| Compound | Space group | Case | Method | Result |
|---|---|---|---|---|
| monoclinic Ag2CdGeTe2Se2 | C2 | temperature: 300 | HSE06 hybrid DFT | lattice thermal conductivity along c at 300 K by the Boltzmann equation in HSE06 1.04 W/(m K) |
| BiInS2 | Pmc21 | (011) surface | r2SCAN+rVV10 | surface energy 0.5 J/m2 |